Computed values

Q: What does PBE+D3 give for BaRhN in P4/mmm?
A: The lowest Drude plasma frequency in any crystal direction is 0.96 eV, the largest plasma energy ħω_p along any direction is 8.52 eV, the rms Fermi velocity is 7.73 10⁵ m/s, the electron mean free path–resistivity product λρ_0 is 15.8 10⁻¹⁶ Ω m², the resistivity–mean free path product along the most favorable axis is 5.5 10⁻¹⁶ Ω m² and the resistivity scaling figure of merit ρ$_0$ × λ (worst axis) is 262.2 10⁻¹⁶ Ω m².

Q: What does DFT-r2SCAN give for LaAg$_2$AlS$_4$ (lanthanum silver aluminum sulfide) in I$\bar{4}$2m, No. 121?
A: The heat of formation is -1.22 eV/atom.